Simulation summary

According to r²SCAN, CaCo$_{2}$B$_{6}$ (Immm) has a spectral extent of optical hyperbolicity of 0.00 eV and an interband ε$_{2}$ averaged over 800–2500 nm of 29. At the r²SCAN level, Mg$_{15}$Ag (P-6m2) shows a spectral extent of optical hyperbolicity of 0.00 eV and an interband ε$_{2}$ averaged over 800–2500 nm of 71. At the r²SCAN level, CaNi$_{2}$CuGa$_{4}$ (R-3m) shows a spectral extent of optical hyperbolicity of 0.00 eV and an interband ε$_{2}$ averaged over 800–2500 nm of 25. According to r²SCAN, Ba2InAl (Amm2) has a spectral extent of optical hyperbolicity of 0.00 eV and an interband ε$_{2}$ averaged over 800–2500 nm of 25.